Simulation summary

Compound & Space group & System & Theory & Result \\
\hline
hexagonal B4 Ca1 Nb1 & P6/mmm & (11$\bar{2}$0) face, 9.3 Å slab & DFT-r2SCAN & mean distance to the closest neighbouring atom 2.015 Å; film thickness t from the outermost nuclear positions 8.886 Å; shortest interatomic contact 1.669 Å \\
orthorhombic B2 Ge1 Ta5 & Fmmm & $\mathrm{Hf_{Ta}}$ (4-fold site), 1-in-20 replacement & rMS-RPBEl & density of states N(E) averaged over approximately E$_F$ ± 0.4 eV 0.383 states/eV per atom \\
Sb6S3Se2Te4 & Cm & - & r²SCAN+rVV10 & harmonic average of the effective mass of holes over crystal directions 0.232 m_0 \\
In3B2P2As3 & Cm & Si substituting for As (next to 1 B), 1 in 9 & BEEF-vdW & density of states N(E) averaged over approximately E$_F$ ± 0.4 eV 0.093 states/eV per atom \\